Formula; Space group; System; Functional; Remark; top zone-centre optical mode [cm^-1]
Fe5Sn; No. 65; with the lattice vectors of Fe5Ge; r2SCAN meta-GGA; without LO-TO splitting; 350